Calculated properties

Q: What does r²SCAN+rVV10 with HSE06 band edges give for R$\bar{3}$m barium orthovanadate (01$\bar{1}$2) deposited on Aem2 Bi$_2$TeO$_5$ (100)?
A: The valence band step from Bi$_2$TeO$_5$ to Ba$_3$V$_2$O$_8$ is -0.73 eV and the conduction band step from Bi$_2$TeO$_5$ to Ba$_3$V$_2$O$_8$ is 1.53 eV.

Q: What does r²SCAN+rVV10 with HSE06 band edges give for R$\bar{3}$c calcium carbonate (21$\bar{3}$4) deposited on Pm$\bar{3}$m lanthanum aluminate (110)?
A: The valence band step from LaAlO$_3$ to CaCO$_3$ is -0.41 eV and the conduction band step from LaAlO$_3$ to CaCO$_3$ is 1.86 eV.

Q: What does r²SCAN+rVV10 with HSE06 band edges give for F$\bar{4}$3m aluminum antimonide (110) deposited on Im$\bar{3}$ iridium triarsenide (110)?
A: The valence band step from IrAs$_3$ to AlSb is -0.62 eV and the conduction band step from IrAs$_3$ to AlSb is 0.21 eV.

Q: What does r²SCAN+rVV10 with HSE06 band edges give for Fm$\bar{3}$m rubidium fluoride (100) deposited on F$\bar{4}$3m boron phosphide (100)?
A: The valence band step from BP to RbF is -2.08 eV and the conduction band step from BP to RbF is 3.71 eV.

Q: What does r²SCAN+rVV10 give for F$\bar{4}$3m cadmium sulfide (110) deposited on P$\bar{4}$m2 InGaAs$_2$ (112) [zincblende (110)], lattice match 2 (remark: not checked against measurements)?
A: The valence band step from InGaAs$_2$ to CdS is -1.24 eV and the conduction band step from InGaAs$_2$ to CdS is 0.04 eV.

Task: estimate the r²SCAN+rVV10 with HSE06 band edges result for R$\bar{3}$ Te$_4$O$_9$ (0001) deposited on P6$_3$/mmc boron nitride (0001).
Answer: valence band step from BN to Te$_4$O$_9$ -0.58 eV and conduction band step from BN to Te$_4$O$_9$ -2.48 eV

Task: estimate the r²SCAN+rVV10 with HSE06 band edges result for P2$_1$3 iron monosilicide (110) deposited on F$\bar{4}$3m TaRuSb (110).
Answer: valence band step from TaRuSb to FeSi 0.30 eV and conduction band step from TaRuSb to FeSi 0.51 eV

Q: What does r²SCAN+rVV10 with dielectric-dependent hybrid r²SCAN band edges give for I$\bar{4}$2d zinc tin arsenide (110) deposited on I$\bar{4}$2d copper indium diselenide (110) (remark: not checked against measurements)?
A: The valence band step from CuInSe$_2$ to ZnSnAs$_2$ is 0.33 eV and the conduction band step from CuInSe$_2$ to ZnSnAs$_2$ is 0.18 eV.

Task: estimate the HSE06 result for Fd-3m Si(110) on P-4m2 Ga2AsP(100) [zincblende (110)], fit 3 (remark: this method missed its lab check).
Answer: valence band step from Ga$_2$AsP to Si 0.06 eV and conduction band step from Ga$_2$AsP to Si -0.58 eV

Q: What does r²SCAN+rVV10 with HSE06 band edges give for Pbam red lead (100) deposited on F$\bar{4}$3m boron arsenide (110)?
A: The valence band step from BAs to Pb$_3$O$_4$ is -1.41 eV and the conduction band step from BAs to Pb$_3$O$_4$ is -1.42 eV.

Task: estimate the r²SCAN+rVV10 with HSE06 band edges result for P4$_2$/mnm magnesium fluoride (110) deposited on Fm$\bar{3}$m potassium sulfide (110).
Answer: valence band step from K$_2$S to MgF$_2$ -5.06 eV and conduction band step from K$_2$S to MgF$_2$ 1.21 eV

Q: What does r²SCAN+rVV10 with HSE06 band edges give for F$\bar{4}$3m copper(I) iodide (100) deposited on I$\bar{4}$2d magnesium germanium arsenide (001) (remark: not checked against measurements)?
A: The valence band step from MgGeAs$_2$ to CuI is 0.38 eV and the conduction band step from MgGeAs$_2$ to CuI is 1.42 eV.

Q: What does r²SCAN+rVV10 with HSE06 band edges give for F-43m AlP(110) on R-3m RbYS2(0001)?
A: The valence band step from RbYS$_2$ to AlP is -1.65 eV and the conduction band step from RbYS$_2$ to AlP is -2.61 eV.

Task: estimate the r²SCAN+rVV10 with HSE06 band edges result for Fd$\bar{3}$m silicon (100) deposited on P2$_1$3 iron monosilicide (100).
Answer: valence band step from FeSi to Si 0.19 eV and conduction band step from FeSi to Si -0.15 eV
Measurements on FeSi on Si find a Schottky barrier for electrons of 0.62 eV ((100) face, n-type Si, polycrystalline silicide).

Task: estimate the r²SCAN+rVV10 with HSE06 band edges result for I$\bar{4}$2d zinc germanium arsenide (100) deposited on P$\bar{4}$m2 Si$_3$Ge (110) [diamond structure (100)], lattice match 2 (remark: not checked against measurements).
Answer: valence band step from Si$_3$Ge to ZnGeAs$_2$ 0.33 eV and conduction band step from Si$_3$Ge to ZnGeAs$_2$ 0.53 eV

Task: estimate the r²SCAN+rVV10 with HSE06 band edges result for R$\bar{3}$m RbLaSe$_2$ (10$\bar{1}$4) deposited on P$\bar{3}$m1 zirconium disulfide (0001).
Answer: valence band step from ZrS$_2$ to RbLaSe$_2$ 1.10 eV and conduction band step from ZrS$_2$ to RbLaSe$_2$ 2.30 eV